DFT results

a freestanding anatase-phase (I41/amd) TiO₂ nanosheet with (110) faces and 13 cation layers (bare) was studied in one-shot HSE06 on r2SCAN+rVV10 orbitals and geometries (remark: not checked against measurements; one-shot gaps come out too wide in this compound; the k-mesh can miss a band edge), where its average bulk-based EA of the two surfaces equals 3.96 eV. a free-standing (010) slab of polar orthorhombic (Pca21) ZrO₂ with 7 cation layers (polar axis c, bare) was studied in one-shot HSE06 on r2SCAN+rVV10 orbitals and geometries (remark: not checked against measurements; the k-mesh can miss a band edge), where its electron affinity from the bulk band edge for the surface with the higher vacuum level equals 2.83 eV and its electron affinity measured from the bulk EC to the lower of the two surface vacuum levels equals 2.70 eV. Within HSE06 on r2SCAN+rVV10 geometries, a free-standing (011) slab of polar orthorhombic (Pca21) HfO₂ with 4 cation layers (polar axis c, with 1 × (F⁻ added on the positive face and O replaced by F on the negative face) per 37 Å² cell) (remark: not checked against measurements; the k-mesh can miss a band edge) is found to have an electron affinity from the bulk CBM at the positive polar surface of 3.28 eV and an electron affinity χ of the negatively poled surface, referenced to the bulk conduction band minimum of 1.28 eV. a free-standing (010) slab of polar orthorhombic (Pca21) Hf₀.₅Zr₀.₅O₂ with 6 cation layers (polar axis c, Hf and Zr in alternate planes, at +3% biaxial strain, bare) was studied in r2SCAN+rVV10 (remark: not checked against measurements; the k-mesh can miss a band edge), where its average bulk-based EA of the two surfaces equals 3.48 eV. a free-standing (011̄2)-cut membrane of corundum-structured Al₂O₃ (R3̄c) comprising 8 cationic layers (indexed on a 4.8 × 4.8 × 13.0 Å cell, with 1 × (O replaced by 2 F) on each face per 24 Å² cell) was studied in one-shot HSE06 on r2SCAN+rVV10 orbitals and geometries (remark: not checked against measurements; the k-mesh can miss a band edge), where its average bulk-based EA of the two surfaces equals 2.59 eV. Within r2SCAN+rVV10, a substrate-free film of 10 cation planes cut parallel to (110) from a halite-type MgO crystal (Fm-3m) (2×2 cell, with 2 HF taken up on each face per 50 Å² cell) (remark: not checked against measurements; sensitive to the arrangement of H; the k-mesh can miss a band edge) is found to have an average bulk-based EA of the two surfaces of 1.35 eV. the 8-cation-layer CeO₂(110) slab (fluorite, Fm-3m) in vacuum (with 1 × (O replaced by 2 F) on each face per 42 Å² cell) was studied in one-shot HSE06 on r2SCAN+rVV10 orbitals and geometries (remark: not checked against measurements; one-shot gaps come out too wide in this compound; the k-mesh can miss a band edge), where its average bulk-based EA of the two surfaces equals 3.93 eV.